{"compound": "α-cristobalite SiO2(101) with 4.9 single silanols per nm²", "system": "band of the rock of CH3 bonded to Si (the highest in wavenumber of 3 such; 3 modes per cell) at the reacting site before the step O-SiMe3* + WF6 → O-WF5* + SiMe3F (earlier: SiMe3(NMe2) binds at O-H and loses NMe2 as HNMe2), 1.6 nm² cell", "method": "rev-vdW-DF2", "remark": "such values missed their lab check in r2SCAN+rVV10", "harmonic wavenumber (intensity-weighted mean) [cm-1]": 839}